Al2O3, He migration by the interstitial mechanism, corundum, charge 0
functional: DFT-HSE06
remark: this method missed its lab check
migration barrier (in all three dimensions): 2.31 eV

4H-SiC, La diffusing interstitially, q = +3
functional: DFT-HSE06
migration barrier (within the (0 0 1) plane): 2.70 eV

Sr3La(CN2)2F5 (Cm), F migration by the interstitial mechanism, charge: -1, path: the easiest
functional: HSE06 on a learned potential's paths
migration barrier: 0.36 eV

ordered zinc-blende InGaAs2, H diffusing interstitially, q = +1
functional: RPA+ on HSE06's orbitals
remark: The program warned of gap_may_close
migration barrier (along [0 1 0]): 0.73 eV

rutile TiO2, Ni diffusing interstitially, q = +2, unpaired electrons: 2
functional: RPA+ on HSE06's orbitals
remark: By the program's test, r2SCAN's top is a crossing of two electronic states, and not a smooth saddle; this method missed its lab check
migration barrier (along [0 0 1]): 0.88 eV

zinc-blende ZnTe, Co diffusing interstitially, q = +1, unpaired electrons: 2
functional: DFT-r2SCAN
remark: The search reached its limit of time before it had tried every likely hop, so a lower path is likelier than usual; this method missed its lab check
migration barrier (in all three dimensions): 0.35 eV

rutile SnO2, Br diffusing interstitially, q = +1
functional: DFT-HSE06
migration barrier (along [0 0 1]): 0.57 eV

rock-salt MgO, vacancy-assisted diffusion of substitutional Cd on Mg sites, q = -2
functional: DFT-HSE06
migration barrier (in all three dimensions): 2.02 eV
top of the highest hop in which the guest moves: 1.50 eV